WC gives CuMnGaS₃ [No. 1] (parallel spin alignment) a maximum spin magnetic moment on a single atom of 4.287 Bohr magnetons. PET-MAD-S 1.6 (machine-learned potential) gives Hf₂VC₂N [No. 44] an arithmetic mean of the Voigt and Reuss shear moduli of 156.6 GPa, a VRH-averaged elastic modulus E of 387.6 GPa, a Poisson's ratio (Voigt–Reuss–Hill average) of 0.237, a longitudinal acoustic velocity (polycrystalline average) of 6.410 km s⁻¹, a transverse sound velocity vt of the polycrystalline aggregate of 3.761 km s⁻¹ and a θD from the mean sound velocity of 555.7 K. HSE06 hybrid DFT gives Al₂B₃As₃Sb₂ [No. 44] (remark: doubtful) a calculated direct band gap of 0.222 eV. DFT (PBEsol) predicts that CrAsSe [No. 29] (parallel spin alignment) has a lattice parameter along the a axis of 6.023 Å, a unit-cell parameter b of 6.044 Å, a unit cell dimension c of 6.016 Å, a crystallographic density Dx of 6.245 g/cc and an average nearest-neighbor distance of 2.473 Å. r2SCAN meta-GGA gives In₃PAs₂ [No. 44] a volume per atom of 27.5 Å^3/atom. r2SCAN meta-GGA gives RuCuAl₄ [No. 12] an E_form of -0.40 eV atom⁻¹. HSE06 hybrid DFT gives In3BAs2Sb2 [Pmm2] (remark: doubtful: it includes the strain energy of another functional's geometry) an E_form of 0.06 eV atom⁻¹. HISS gives HfFe₂Al [No. 225] a calculated band gap of 0.00 eV. HSE06 hybrid DFT predicts that quadruple perovskite Cs₄CdBi₂Cl₁₂ has an E_form of -1.57 eV atom⁻¹. DFT (PBEsol) predicts that Al2PSb [P3m1] has an arithmetic mean of the Voigt and Reuss shear moduli of 33.90 GPa, a VRH-averaged elastic modulus E of 86.81 GPa, a c11 of 115.3 GPa, a c12 of 44.05 GPa and a c13 of 34.25 GPa. DFT (PBEsol) gives C₄H₇I₂NS₂ [No. 9] (+2.4% [010] uniaxial strain, lateral dimensions fixed) (remark: without LO-TO splitting) a highest optical phonon frequency at Γ of 3056 cm⁻¹. rev-vdW-DF2 gives W5Se8Te2 [P3m1] (remark: doubtful: the cell isn't fully relaxed) a volume per atom of 21.6 Å^3/atom. HISS predicts that BaRhIrSn2 [P4/nmm] has a calculated band gap of 0.00 eV. DFT (PBEsol) gives WCo₄Al [No. 216] (remark: doubtful) a magnetic moment of 0.24 Bohr magnetons per atom. DFT (PBEsol) gives LiTlTiF₆ [No. 149] (+1.5% (0001) biaxial strain) a total energy per atom referenced to zero strain of 0.666 meV/atom and an avg. in-plane stress (+ = tension) of 0.801 GPa. r2SCAN meta-GGA gives Ru₉Al [No. 187] a lattice parameter along the a axis of 2.724 Å, a unit cell dimension c of 21.13 Å, a crystallographic density Dx of 11.46 g/cc, an average nearest-neighbor distance of 2.630 Å, a minimum distance from Al to its nearest neighbors of 2.613 Å and a maximum first-shell bond length around aluminum of 2.724 Å. rVV10 predicts that C₁₈H₂₄N₂O₄ [No. 2] (remark: doubtful) has a conduction-band effective mass of 2.18 m0. HLE16 gives Li₉NS₃ [No. 221] a median energy of optical transitions of 7.982 eV. HSE06 hybrid DFT predicts that LiLuRhSb [No. 216] has a conduction-band effective mass of 0.29 m0. DFT (PBEsol) predicts that Ba₂AuAg₃Ge₄ [No. 115] has a volume per atom of 22.3 Å^3/atom. r2SCAN meta-GGA gives Hf8V3CrIr4 [Pm-3m] a magnetic moment of 0.43 Bohr magnetons per atom. DFT-LDA gives GeIn₄STe₆ [No. 164] a N(E) within ~0.4 eV of EF of 0.366 states/eV per atom. DFT (PBEsol) gives CoVO₄ [No. 65] (+2% biaxial (100) strain at constant perpendicular cell length) a N(E) within ~0.2 eV of EF of 0.551 states/eV per atom, a total energy per atom referenced to zero strain of 13.90 meV/atom and an avg. in-plane stress (+ = tension) of 12.13 GPa. DFT (PBEsol) gives Pt₅Ni₄Co [No. 123] a crystallographic density Dx of 16.41 g/cc, an average nearest-neighbor distance of 2.604 Å, a lattice parameter along the a axis of 2.673 Å, a unit cell dimension c of 17.97 Å and an average of the 12 shortest interatomic distances from the Co site of 2.629 Å.